Computed values

Task: estimate the DD-PBE0 on HSE06 geometries result for Si at the B position in zinc-blende BN (charge 0, spin 1/2, about C3v symmetry) (remark: this charge is never the stable one; the cell is far too small for this state).
Answer: integrated spin density summed over all B sites 0.69 electrons, integrated spin density summed over all N sites 0.26 electrons and integrated spin density summed over all Si sites 0.04 electrons